- triclinic Na3YF6 (P-1, no. 2): a symmetry test for polarity (on r2SCAN's structure) intrinsic coercive electric field Ec 0.0 MV/cm
- monoclinic K5Ti3O6F5 (P21, no. 4): a switching path (energies and Berry phases in r2SCAN+rVV10) intrinsic coercive electric field Ec 1.6 MV/cm